## Er2NCl3 in C2/m
r²SCAN+rVV10 results
mh* along b: 0.81 m_0

## β-hafnium nitride bromide in R-3m
r²SCAN+rVV10 results
mh* (ab plane): 1.9 m_0
hole eff. mass (c direction): 0.56 m_0

## BaTcP2O8 in C2/m
r2SCAN meta-GGA results
hole effective mass along the a axis: 2.4 m_0
mh* along b: 4.5 m_0

## Rb3NdTm2Se6 (rubidium neodymium thulium selenide) in C2/m
r²SCAN+rVV10 results
hole effective mass along the a axis: 0.52 m_0
mh* along b: 0.53 m_0
hole effective mass perpendicular to the ab plane: 3.5 m_0

## C22H16O2 in Pc
r²SCAN+rVV10 results
hole eff. mass (c direction): 1.3 m_0
mh* along b: 1.7 m_0

## PbCd3C4O12 in R32
r2SCAN meta-GGA results
mh* (ab plane): 1.9 m_0
hole eff. mass (c direction): 3.8 m_0

## LiCuHfSe3 in P21/m
r2SCAN meta-GGA results
mh* along b: 0.31 m_0
hole mass 19° off [101]: 2.7 m_0
hole mass 8° off [10−1]: 11 m_0

## Rb2PbCr2O8 (rubidium lead chromium oxide) in R-3m
r2SCAN meta-GGA results
mh* (ab plane): 5.0 m_0
hole eff. mass (c direction): 13 m_0

## CsMnSe2 (cesium manganese selenide) in Immm
r²SCAN+rVV10 results
hole effective mass along the a axis: 3.4 m_0
hole eff. mass (c direction): 14 m_0
mh* along b: 23 m_0

## lanthanum oxyorthosilicate (La2SiO5) in C2/c
r2SCAN meta-GGA results
effective mass of holes normal to the (100) plane: 1.1 m_0
hole eff. mass (c direction): 6.1 m_0
mh* along b: 8.9 m_0

## Cs2LiAlBi2 intermetallic in Ibam
r²SCAN+rVV10 results
hole effective mass along the a axis: 0.44 m_0
hole eff. mass (c direction): 0.74 m_0
mh* along b: 4.3 m_0

## RbTlBeF4 (rubidium thallium beryllium fluoride) in P21/m
r2SCAN meta-GGA results
mh* along b: 1.7 m_0
hole effective mass at 4° from the normal to the bc plane: 7.5 m_0
mh* (4° from c): 29 m_0

## Ag2MgF4 (silver magnesium fluoride) in Cmmm
r2SCAN meta-GGA results
mh* along b: 2.6 m_0
hole effective mass along the a axis: 6.3 m_0

## C18H18N8NiO2 in P-1
r²SCAN+rVV10 results
hole mass 20° off [101]: 12 m_0
mh* (17° from a): 24 m_0

## TlEuC2O6 in C2/c
r2SCAN meta-GGA results
hole mass 2° off [101]: 1.6 m_0
mh* along b: 1.7 m_0
hole mass 12° off [10−1]: 19 m_0

## RbLiMnBr4 in P21/m
r²SCAN+U+rVV10 results
mh* along b: 0.59 m_0
hole effective mass along the a axis: 6.8 m_0